formula	system	method	remark	quadrupole coupling C_Q of ⁶⁷Zn [MHz]
amorphous InGaZnO4 of low density (5.53 g/cm³)	Zn atom (bonded to 4 O; 2.88 Å from the defect) at interstitial H (charge -1; as a hydroxyl; nearest metals Ga at 2.4 Å, Zn at 2.5 Å, Zn at 2.5 Å, Zn at 2.9 Å and Ga at 3.1 Å)	HSE06 on r2SCAN geometries	such values missed their lab check; a learned potential made the glass; it may ionize in a larger cell; metals trap two of the electrons, and in HSE06 such forms are almost never as stable as charge +1; includes a lasting rearrangement of the glass	25.2